DFT results

Q: What does DFT-HSE06 give for a (11-20)-oriented W4C3 surface (space group R-3m, no. 166) (4.5-Å-thick slab)?
A: The calculated E_gap is 0.00 eV.

Q: What does rMS-RPBEl give for a Ge substitutional on Sb (Ge_Sb) (site 2 of 2) in In2PSb (space group P1, no. 1) (sublattice concentration 1/9)?
A: The calculated energy gap between occupied and unoccupied states is 0.000 eV.

Task: estimate the MS-PBEl result for a (001)-oriented PtBiSe surface (space group P2_13, no. 198) (6.4-Å-thick slab).
Answer: ionization potential (IP) 4.49 eV

Task: estimate the PET-OMat-S (machine-learned potential) result for NbPtSi (space group Pnma, no. 62).
Answer: formation energy per atom -0.83 eV atom⁻¹

Task: estimate the DFT-HSE06 result for a thin (10-10)-oriented layer of Ag2CrO2 (approx. thickness 10 Å, Cu instead of the outermost Ag).
Answer: density of electronic states g(E) within roughly 0.2 eV on either side of the Fermi level 0.128 states/eV per atom, spin polarization near the Fermi level 65.99 % and largest atomic spin magnetic moment 2.562 Bohr magnetons

Q: What does PBEsol0 give for Zr substituting for Ru in Ba2LaRuO6 (space group P-1) (1 in 4) (remark: not the ground state)?
A: The calculated energy gap between occupied and unoccupied states is 1.002 eV, the total spin moment ms of the cell is 8 Bohr magnetons and the largest atomic spin magnetic moment is 1.843 Bohr magnetons.

Task: estimate the DFT-HSE06 result for a thin (001)-oriented layer of Ni5GeAs2 (~11 Å thick, indexed on the ordered crystal's axes).
Answer: density of electronic states g(E) within roughly 0.2 eV on either side of the Fermi level 0.354 states/eV per atom

Q: What does DFT-r2SCAN give for a Rh substitutional on Os (Rh_Os) in CsRb2OsO4 (space group I-4m2, no. 119) (sublattice concentration 1/4)?
A: The unit-cell edge length a is 6.593 Å, the length of lattice vector c is 7.899 Å, the average bond length at the dopant site (4 nearest neighbors) is 1.910 Å and the per-atom volume change ΔV/V0 is 1.494 %.